## Si3Ge (P-4m2) with Sn on 2.08% of the Ge sites (2.5×10²⁰ cm⁻³), ordered alloy, periodic array of neutral dopants, at the undoped r2SCAN lattice, no spin-orbit coupling
LAK on r2SCAN geometries results
remark: not checked against measurements
zone-folding-corrected conduction-band group velocity relative to the undoped band's, at the Fermi level that one electron per dopant would give: 1
unfolded conduction band (CB) weight at the Fermi level for an electron density equal to the dopant density: 100 %
fraction of conduction-band weight on tin at the level one electron per dopant would fill to: 1.0 %
site-projected conduction-band weight (replaced atom, before doping, at the level reached with one electron per dopant): 0.9 %

## 3C-SiC (F-43m) with Ge on 3.7% of the C sites (1.8×10²¹ cm⁻³), periodic array of neutral dopants, at the undoped r2SCAN lattice, no spin-orbit coupling
LAK on r2SCAN geometries results
remark: not checked against measurements
zone-folding-corrected conduction-band group velocity relative to the undoped band's, at the Fermi level that one electron per dopant would give: 1
unfolded conduction band (CB) weight at the Fermi level for an electron density equal to the dopant density: 92 %
fraction of conduction-band weight on germanium at the level one electron per dopant would fill to: 3.3 %
site-projected conduction-band weight (replaced atom, before doping, at the level reached with one electron per dopant): 1.1 %

## β-Ga2O3 (C2/m) with Ge on 8.33% of the Ga sites (3.2×10²¹ cm⁻³), periodic array of neutral dopants, site beside 4 O, at the undoped r2SCAN lattice, site symmetry m, no spin-orbit coupling
HSE06 on r2SCAN geometries results
remark: not checked against measurements; another form is close in energy, and other methods may prefer it
doped-to-undoped band velocity ratio at the Fermi surface, corrected for supercell band folding: 1.1
retained spectral weight (unfolded band, Fermi surface): 82 %
Ge contribution to the band at the Fermi level: 15 %
fraction of the band on the replaced host atom prior to doping, at the Fermi surface: 3.6 %

## silicon-doped P6₃mc GaN with 1.39% substitution on the gallium sublattice (6.1×10²⁰ dopant atoms/cm³), regularly spaced neutral dopants, constrained to the pristine r2SCAN cell, no SO coupling
LAK on r2SCAN geometries results
remark: not checked against measurements
doped-to-undoped band velocity ratio at the Fermi surface, corrected for supercell band folding: 1
retained spectral weight (unfolded band, Fermi surface): 99 %
Si contribution to the band at the Fermi level: 0.4 %
fraction of the band on the replaced host atom prior to doping, at the Fermi surface: 0.5 %

## germanium-doped 4H-SiC (P6_3mc) with [Ge_C] = 7.6×10²⁰ cm⁻³ (1.56% of that sublattice), uncharged dopants in a regular array, each on a quasi-cubic site next to 4 silicon atoms, r2SCAN lattice as before doping, 3m symmetry at the dopant, SOC ignored
TASK on r2SCAN geometries results
remark: not checked against measurements; another form is close in energy, and other methods may prefer it
zone-folding-corrected conduction-band group velocity relative to the undoped band's, at the Fermi level that one electron per dopant would give: 0.98
unfolded conduction band (CB) weight at the Fermi level for an electron density equal to the dopant density: 92 %
fraction of conduction-band weight on germanium at the level one electron per dopant would fill to: 1.8 %
site-projected conduction-band weight (replaced atom, before doping, at the level reached with one electron per dopant): 0.8 %

## Si-doped InAs (F-43m, 6.25% of As sites substituted, 1.1×10²¹ cm⁻³), periodically repeated neutral impurity, at the pure host's r2SCAN+rVV10 lattice constants, SOC not included
HSE06 on r2SCAN geometries results
remark: not checked against measurements
doped-to-undoped band velocity ratio at the Fermi surface, corrected for supercell band folding: 1.04
retained spectral weight (unfolded band, Fermi surface): 82 %
Si contribution to the band at the Fermi level: 8.2 %
fraction of the band on the replaced host atom prior to doping, at the Fermi surface: 4.5 %

## antimony-doped 4H-SiC (P6_3mc) with [Sb_Si] = 7.6×10²⁰ cm⁻³ (1.56% of that sublattice), periodically repeated neutral dopants, h site coordinated by 4 C, r2SCAN lattice constants of the pristine host, site symmetry 3m, no SOC
DFT (r2SCAN) results
remark: not checked against measurements; another form is close in energy, and other methods may prefer it
doped-to-undoped band velocity ratio at the Fermi surface, corrected for supercell band folding: 0.99
retained spectral weight (unfolded band, Fermi surface): 99 %
Sb contribution to the band at the Fermi level: 7.6 %
fraction of the band on the replaced host atom prior to doping, at the Fermi surface: 1.2 %

## P-doped Si$_3$Ge (P-4m2, 1.56% of Ge sites substituted, 1.9×10²⁰ cm⁻³), long-range-ordered alloy, regularly spaced neutral dopants, constrained to the pristine r2SCAN cell, no SO coupling
LAK on r2SCAN geometries results
remark: not checked against measurements
doped-to-undoped band velocity ratio at the Fermi surface, corrected for supercell band folding: 0.98
retained spectral weight (unfolded band, Fermi surface): 96 %
P contribution to the band at the Fermi level: 2.1 %
fraction of the band on the replaced host atom prior to doping, at the Fermi surface: 0.6 %